When rhombohedral SnGeSb2Te5 (space group R3m, no. 160) is calculated with LDA, the theoretical band gap is 0.16 eV. When hexagonal ReNbS4 (space group P-6m2, no. 187) is calculated with r2SCAN+rVV10, the density of states within about 0.2 eV of the Fermi level is 0.719 states/eV per atom.